Computed values

C9H8O (space group P21/c) / r2SCAN+rVV10 / calculated density 1.32 g/cm3